DFT results

a Ge vacancy near the interface of SiO2 on Si0.5Ge0.5(001) strained to Si, 3.7 Å into the Si0.5Ge0.5 from interface 1, at a site bonded to 1 Ge + 3 Si by HSE06 (remark: one site in one model) -> spin-only total magnetic moment of the supercell, charge state -1 1 μ_B, smallest Si-Si interatomic distance across the vacant site (charge state -1) 2.55 angstrom, Hirshfeld spin population of the most spin-polarized atom, Si, charge state -1 0.30 μ_B
an adatom of H on free-standing monolayer ZrNCl (β) by HSE06 (remark: the same atoms are lower as another defect; such sites, shapes and spins missed their lab check) -> overall spin moment when the charge is +1 0.0 μ_B, nearest-neighbour H–Cl distance in charge state +1 1.30 angstrom, perpendicular height of the H atom above the sheet's outermost atomic plane for q = +1 0.97 angstrom, Bader charge of H for the defect in charge state +1 0.36 e, overall spin moment when the charge is 0 1 μ_B, distance from the H atom to its nearest Zr (charge 0) 5.70 Å